First-principles data

crystal  space group  functional  result
Ti3NbRu4  Pmmm  r2SCAN  unscreened free-carrier plasma energy ħω_p 4.43 eV; minimum unscreened ħω_p over polarizations 3.88 eV; position of the lowest plasmon resonance 10.79 eV; αs (opaque sample) 43 %; visible light transmission (VLT) through a 10 nm film 11 %; width of the hyperbolic region 0.00 eV
Ho3TaO7  C2221  r2SCAN shifted to the HSE06 gap  refractive index for 589 nm light polarised parallel to the a-axis 2.04; refractive index along the b axis at 589 nm 2.04; real part of the refractive index for E ∥ c at 589 nm 1.98
perovskite MnPrO₃  -  r2SCAN+U  average Bader volume per Pr atom 16.4 Å^3; average Bader volume per Mn atom 7.7 Å^3; average Bader volume per O atom 12.3 Å^3
sodium copper titanium selenide (NaCuTiSe₃)  P2₁/m  r2SCAN with spin–orbit coupling  spin splitting of the valence band 0.00 meV; valence-band spin-splitting constant 0.00 eV Å; conduction-band spin splitting Δc 0.00 meV; coefficient α of the linear-in-k spin splitting in the conduction band 0.00 eV Å
bismuth magnesium rhodium oxide (BiMg₂RhO₆)  R3  r2SCAN  bulk modulus 161 GPa
C22H18Cl4O4  C2/m  r2SCAN+rVV10  average Bader volume per C atom 8.7 Å^3; average Bader volume per H atom 6.1 Å^3; average Bader volume per O atom 15.4 Å^3; average Bader volume per Cl atom 28.8 Å^3
lithium vanadium chloride (Li₃VCl₆)  C2  r2SCAN+U  energy separation between the spin-up and spin-down valence band maxima 0.92 eV; absolute difference between majority- and minority-spin CBM energies 1.24 eV
chromium palladium telluride (CrPd₁₄Te)  P4/mmm  r2SCAN  net spin moment 0.18 Bohr magnetons per atom
thallium radium bismuth oxide (TlRa₂BiO₆)  I4/m  r2SCAN  principal component of the electric field gradient at the thallium site 9.76 ×10²¹ V/m²; asymmetry parameter of the electric field gradient at Tl 0.01; principal component of the electric field gradient at the radium site -7.76 ×10²¹ V/m²; asymmetry parameter of the electric field gradient at Ra 0.00; principal component of the electric field gradient at the bismuth site -6.14 ×10²¹ V/m²; asymmetry parameter of the electric field gradient at Bi 0.00
Sc₂RhAu intermetallic  P4/mmm  r2SCAN  DOS(EF) (with SOC) 0.59 per eV per atom
barium strontium protactinium oxide (Ba₄SrPa₃O₁₂)  Im3̄m  r2SCAN  optical dielectric constant (real part, 633 nm) 4.3; Im(ε) at 633 nm 0.20
Fe₂GaAl intermetallic  I4/mmm  r2SCAN  average Bader charge of Fe -0.53 e; average Bader charge of Ga -0.35 e; average Bader charge of Al 1.42 e